Computed values

thermal ALD of Mo on Mo(110) using MoBr4 and B2H6, doses: 10 Pa for 2 s then 100 Pa for 10 s, with 5 s purges | a mean-field microkinetic model on optB88-vdW//rev-vdW-DF2 (worse than guessing on published processes) (remark: this model missed its lab check; no growth of Mo, with solid B favoured; that may be false, as this functional puts deposition too far uphill) | net growth per cycle (GPC) of Mo at 100 °C: 0.00 atoms/nm²